DFT results

formula; case; functional; sextet energy relative to the quartet (without ZPE) [eV]; Eel(doublet) − Eel(quartet) [eV]
gaseous RuClBr2; name: dibromochlororuthenium; ωB97M-V//ωB97X-D3(BJ); 0.36; 0.42